Q: What does RPBE//r2SCAN+rVV10 give for the reaction RuCp2 → C10H9Ru* + H* (by C-H scission; RuCp2 = bis(cyclopentadienyl)ruthenium) on bare Mo(110) (1.12 nm² cell) (remark: not checked against measurements)?
A: The reaction energy before product desorption, relative to the separated reactants is -1.44 eV.

Task: estimate the r2SCAN+rVV10 result for the reaction [CH3S]* + MoCl5 → Cl* + [CH3S]MoCl4 at a full inhibitor layer of methanethiol (bound by MeSH → CH3S* + ½ H2; 6.2 per nm²) on clean TiN(100) (1.78 nm² cell) (remark: not checked against measurements; its electronic state is in doubt; other bonds change too).
Answer: reaction energy before product desorption, relative to the separated reactants -1.44 eV

Task: estimate the r2SCAN+rVV10//rev-vdW-DF2 result for N$_{2}$(ads) → 2 N(ads) on mixed-terminated (Al/Co) CoAl(110) (remark: not checked against measurements; the slab's lower magnetic state isn't used).
Answer: ΔE$_{rxn}$ (species adsorbed separately) -0.88 eV

Q: What does HSE06-D3(BJ)//r2SCAN+rVV10 give for the reaction O-H* + O-SiH2(NEt2)* → (O)2SiH2* + HNEt2 (later ligand exchange; following O-H* + SiH2(NEt2)2 → O-SiH2(NEt2)* + HNEt2; the grafted Si is bonded to one O of the surface) on amorphous InGaZnO$_{4}$ with 6.9 OH/nm² (1.16 nm² cell) (remark: not checked against measurements; may be largely strain; one patch of a glass that a learned potential made)?
A: The reaction energy to the separated products is 1.68 eV, the reaction energy to the adsorbed products, before desorption is 0.68 eV and the energy required to desorb the gaseous product is 1.00 eV.